crystal	symmetry	functional	field gradient Vzz (Ti) [×10²¹ V/m²]	field gradient's asymmetry (Ti)	quadrupole coupling size (Ti) [MHz]	highest NQR line (Ti) [MHz]	field gradient Vzz (V) [×10²¹ V/m²]	field gradient's asymmetry (V)
B4 Ti1 V1	Immm, #71	r²SCAN	1.58	0.20	9.42	2.01	2.09	0.28